Computed values

baddeleyite-type hafnium(IV) oxide, Ti atom occupying a Hf lattice site neighboring a N atom occupying an O lattice site / r2SCAN (remark: the host may rearrange around N_O–Ti_Hf(+5)) / metastable transition level above valence band (+5/+4): 0.19 eV